DFT results

- Rh4GeSb3 (Pm): Ziman's formula (on r2SCAN's electron-phonon coupling, with PBEsol's spin-orbit correction) rise of the phonon-limited resistivity with temperature at 300 K in r2SCAN, with any correction for spin-orbit coupling 0.355 % per K
- Pt3Cu4Zn (Pmmm), spin-orbit: if heavy: Ziman's formula (on r2SCAN's electron-phonon coupling, with PBEsol's spin-orbit correction) rise of the phonon-limited resistivity with temperature at 300 K in r2SCAN, with any correction for spin-orbit coupling 0.351 % per K
- orthorhombic Sr2PtZn3 (Fmmm, No. 69): Ziman's formula (on r2SCAN's electron-phonon coupling, with PBEsol's spin-orbit correction) rise of the phonon-limited resistivity with temperature at 300 K in r2SCAN, with any correction for spin-orbit coupling 0.346 % per K
- hexagonal Th2PbC (P6_3/mmc, No. 194), spin-orbit: if heavy: Ziman's formula (on r2SCAN's electron-phonon coupling, with PBEsol's spin-orbit correction) rise of the phonon-limited resistivity with temperature at 300 K in r2SCAN, with any correction for spin-orbit coupling 0.349 % per K
- Ti2TaGe2 (P4/mbm): Ziman's formula (on r2SCAN's electron-phonon coupling, with PBEsol's spin-orbit correction) rise of the phonon-limited resistivity with temperature at 300 K in r2SCAN, with any correction for spin-orbit coupling 0.383 % per K
- Hf6CoSb2 (P-62m): Ziman's formula (on r2SCAN's electron-phonon coupling, with PBEsol's spin-orbit correction) rise of the phonon-limited resistivity with temperature at 300 K in r2SCAN, with any correction for spin-orbit coupling 0.349 % per K
- Ta6W5Ir (Immm): Ziman's formula (on r2SCAN's electron-phonon coupling, with PBEsol's spin-orbit correction) rise of the phonon-limited resistivity with temperature at 300 K in r2SCAN, with any correction for spin-orbit coupling 0.363 % per K
- rhombohedral Sn4As3 (R-3m, No. 166): Ziman's formula (on r2SCAN's electron-phonon coupling, with PBEsol's spin-orbit correction) rise of the phonon-limited resistivity with temperature at 300 K in r2SCAN, with any correction for spin-orbit coupling 0.349 % per K
- K3LiAu8 (R3m): Ziman's formula (on r2SCAN's electron-phonon coupling, with PBEsol's spin-orbit correction) rise of the phonon-limited resistivity with temperature at 300 K in r2SCAN, with any correction for spin-orbit coupling 0.339 % per K
- tetragonal Nb5Sb4 (I4/m, No. 87): Ziman's formula (on r2SCAN's electron-phonon coupling, with PBEsol's spin-orbit correction) rise of the phonon-limited resistivity with temperature at 300 K in r2SCAN, with any correction for spin-orbit coupling 0.363 % per K
- trigonal PdTeSe (P-3m1, No. 164), spin-orbit: if heavy: Ziman's formula (on r2SCAN's electron-phonon coupling, with PBEsol's spin-orbit correction) rise of the phonon-limited resistivity with temperature at 300 K in r2SCAN, with any correction for spin-orbit coupling 0.348 % per K
- tetragonal Pt8Zn (I4/mmm, No. 139): Ziman's formula (on r2SCAN's electron-phonon coupling, with PBEsol's spin-orbit correction) rise of the phonon-limited resistivity with temperature at 300 K in r2SCAN, with any correction for spin-orbit coupling 0.348 % per K
- Sr3Ta4O12 (Im-3): Ziman's formula (on r2SCAN's electron-phonon coupling, with PBEsol's spin-orbit correction) rise of the phonon-limited resistivity with temperature at 300 K in r2SCAN, with any correction for spin-orbit coupling 0.491 % per K
- beta-tin: Ziman's formula (on r2SCAN's electron-phonon coupling, with PBEsol's spin-orbit correction) rise of the phonon-limited resistivity with temperature at 300 K in r2SCAN, with any correction for spin-orbit coupling 0.342 % per K
- hexagonal Sc6OsSb2 (P-62m, No. 189): Ziman's formula (on r2SCAN's electron-phonon coupling, with PBEsol's spin-orbit correction) rise of the phonon-limited resistivity with temperature at 300 K in r2SCAN, with any correction for spin-orbit coupling 0.350 % per K
- rhombohedral Hf6O (R-3, No. 148): Ziman's formula (on r2SCAN's electron-phonon coupling, with PBEsol's spin-orbit correction) rise of the phonon-limited resistivity with temperature at 300 K in r2SCAN, with any correction for spin-orbit coupling 0.351 % per K